{"formula": "Ag3 Au2 Mg2 Pd5", "sg": "No. 8", "case": "at 2.5 GPa", "xc": "optB88-vdW", "electronic DOS in a window of about ±0.4 eV centered on the Fermi energy [states/eV per atom]": 0.355}
{"formula": "Hf1 Mn1 Zn1", "sg": "No. 107", "xc": "r2SCAN", "remark": "doubtful: it relaxed to a cell whose proportions differ from the given one's by over 8%", "electronic DOS in a window of about ±0.4 eV centered on the Fermi energy [states/eV per atom]": 0.482, "GH [GPa]": 66.21, "Hill-averaged Young's modulus [GPa]": 164.7, "max. Γ phonon freq. (computed cell) [1/cm]": 215.1, "maximum local spin moment [μ_B]": 3.703, "ν_VRH": 0.244}
{"formula": "B1 Sn3 Zr5", "sg": "No. 193", "case": "+1% uniaxial strain along [1-100]", "xc": "PBEsol", "electronic DOS in a window of about ±0.4 eV centered on the Fermi energy [states/eV per atom]": 0.590, "total energy per atom referenced to zero strain [meV/atom]": 1.211, "tension-positive uniaxial stress [GPa]": 2.053}
{"formula": "Co3 U1", "sg": "No. 166", "case": "+3% biaxial strain in the (0001) plane", "xc": "r2SCAN-L", "electronic DOS in a window of about ±0.4 eV centered on the Fermi energy [states/eV per atom]": 1.706}